Computed values

ScHf2Zn9 [C2/m, No. 12], (100) slab, thickness t = 4.2 Å | HSE06 | mean density of states in a window of roughly ±0.2 eV centred on EF: 0.659 states/eV per atom
GaAl2AsSb2 [I-4m2, No. 119], Si atom occupying a Ga lattice site, on 1 of 5 sublattice sites | PBEsol | energy of substitution: 1.3 eV